First-principles data

a 6-atom Ru cluster on monolayer WS2, lowest form found, unreacted with the surface by HSE06+D3(BJ)//r2SCAN+rVV10 (remark: the same calculation in r2SCAN+rVV10 missed its lab check; rests on an intact structure that is metastable against reacting with the surface; its magnetic state differs between methods) => energy cost of dividing into two surface-bound clusters with 4 and 2 atoms 3.17 eV
Cu_6 cluster on α-cristobalite SiO2(101) functionalized with Cl at 4.9 per nm², lowest form found, unreacted with the surface by rev-vdW-DF2 (remark: the same calculation in r2SCAN+rVV10 missed its lab check; rests on an intact structure that is metastable against reacting with the surface) => energy cost of dividing into two surface-bound clusters with 4 and 2 atoms 1.90 eV
Ru_6 on fully CH3-terminated Si(111) (one CH3 on each top Si atom), lowest form found, unreacted with the surface by r2SCAN+rVV10 (remark: this method missed its lab check; a much lower form may have been missed; rests on an intact structure that is metastable against reacting with the surface) => energy cost of dividing into two surface-bound clusters with 4 and 2 atoms 5.88 eV
Ru_6/1T-SnS2 (monolayer), lowest form found, unreacted with the surface by PBEsol (remark: the same calculation in r2SCAN+rVV10 missed its lab check; a much lower form may have been missed; a larger cell may hold a lower, longer shape; rests on an intact structure that is metastable against reacting with the surface) => energy cost of dividing into two surface-bound clusters with 4 and 2 atoms 0.59 eV, energy cost of dividing into two surface-bound clusters with 3 and 3 atoms 2.41 eV